Simulation summary

We ran r²SCAN+rVV10 on wurtzite-structure GaN with 8.33% of its cation sites occupied by Y ((0001) film, in-plane biaxial strain -1%, a single quasi-random Ga44Y4N48 configuration, best (lowest) unconstrained path found for reversing P in 48 f.u.) (remark: not checked against measurements) and found that its polarization reversal barrier is 104.4 meV per formula unit.
We ran LDA on wurtzite Al0.67Sc0.33N with B on 2.08% of the cation sites (stress-free, one quasi-random Al31Sc16BN48 cell, lowest unconstrained path found for polarization reversal in 48 formula units) (remark: not checked against measurements) and found that its polarization reversal barrier is 52.4 meV per formula unit.
When wurtzite-structure GaN with 50% of its cation sites occupied by Sc ((0001) film, in-plane biaxial strain -1%, a single quasi-random Ga24Sc24N48 configuration, best (lowest) unconstrained path found for reversing P in 48 f.u.) is calculated with LDA (remark: not checked against measurements), the polarization reversal barrier is 70.2 meV per formula unit.
We ran r²SCAN on wurtzite-structure Al0.67Sc0.33N with 16.7% of its cation sites occupied by Lu (stress-free, single Al24Sc16Lu8N48 special quasirandom structure, lowest-barrier path found without constraints for polarization reversal in 48 formula units) (remark: not checked against measurements) and found that its polarization reversal barrier is 45.8 meV per formula unit.
We ran LDA on charge-compensated wurtzite GaN with 4.17% of the cation sites and 4.17% of the N sites vacant (stress-free conditions, Ga46N46 computational cell, 48 formula units reversing polarization by the lowest-barrier unconstrained path located) (remark: not checked against measurements) and found that its polarization reversal barrier is 88.6 meV per formula unit.
When wurtzite-structure GaN with 8.33% of its cation sites occupied by Lu (Ga44Lu4N48 SQS (one configuration), (0001) film strained biaxially by -2%, homogeneous +P to -P or reverse switching through the layered hexagonal structure) is calculated with r²SCAN (remark: not checked against measurements), the polarization reversal barrier is 591.3 meV per formula unit, the ΔE(reversed − initial), same dopant site occupancy is 0.1 meV per formula unit and the P_s along c (ΔP/2) is 136.6 μC/cm².
When wurtzite-structure Ga0.75Sc0.25N with 2.08% of its cation sites occupied by Gd (zero stress, single Ga35Sc12GdN48 SQS, homogeneous polarization switching via the nonpolar h-BN-like phase) is calculated with GGA-PBEsol (remark: not checked against measurements), the polarization reversal barrier is 240.2 meV per formula unit and the ΔE(reversed − initial), same dopant site occupancy is 4.3 meV per formula unit.
We ran HSE06 on r²SCAN+rVV10 geometries on wurtzite AlN with Ga on 33.3% of the cation sites (stress-free, one quasi-random Al32Ga16N48 cell, uniform polarization reversal through the layered hexagonal structure) (remark: not checked against measurements) and found that its polarization reversal barrier is 346.9 meV per formula unit.